{"formula": "NaMgSb", "sg": "F-43m, #216", "xc": "r²SCAN with spin-orbit coupling", "split-off energy Δ0 at the VBM in r²SCAN [eV]": 0.596, "r2SCAN spin splitting at the valence band maximum [meV]": 0.000, "conduction-band-edge spin splitting calculated with r²SCAN [meV]": 0.000, "r2SCAN Rashba coefficient αR at the CBM [eV Å]": 0.00, "r2SCAN VBM valley splitting [meV]": 0.000}
{"formula": "CuZnTeI", "sg": "R3m, #160", "xc": "r²SCAN with spin-orbit coupling", "split-off energy Δ0 at the VBM in r²SCAN [eV]": 0.467, "r2SCAN spin splitting at the valence band maximum [meV]": 1, "r2SCAN Rashba coefficient αR at the valence band maximum [eV Å]": 0.07, "r2SCAN share of the spin texture along one axis near the VBM [%]": 50, "conduction-band-edge spin splitting calculated with r²SCAN [meV]": 0.000}
{"formula": "CsBaRhH6", "sg": "F-43m, #216", "xc": "r²SCAN with spin-orbit coupling", "split-off energy Δ0 at the VBM in r²SCAN [eV]": 0.168, "r2SCAN spin splitting at the valence band maximum [meV]": 0.000, "r2SCAN Rashba coefficient αR at the valence band maximum [eV Å]": 0.00, "conduction-band-edge spin splitting calculated with r²SCAN [meV]": 0.000, "r2SCAN Rashba coefficient αR at the CBM [eV Å]": 0.01}